Bi₂CuKO₂S₂ (P4̄m2) was studied in r2SCAN+D3(BJ), where its mass density equals 6.948 g/cm³, its mean NN distance equals 2.542 Å, its lattice parameter a equals 4.012 Å, its c-axis length equals 9.157 Å and its ⟨dNN⟩ (K site, 4-fold coordination) equals 2.742 Å.